{"formula": "Hf8AgAu7In8", "sg": "P-4m2", "case": "two solute atoms far from each other", "xc": "HSE06", "d_min(Ag–Ag) [Å]": 6.435}
{"formula": "Ni7AgB4", "sg": "Amm2", "case": "two solute atoms far from each other", "xc": "r2SCAN", "d_min(Ag–Ag) [Å]": 4.344}